| Compound | Symmetry | Functional | Wavenumber of the lowest-lying optical phonon at the Brillouin zone centre (negative if imaginary) [1/cm] |
|---|---|---|---|
| TiRuCu | I4mm | GGA-PBEsol | 159.6 |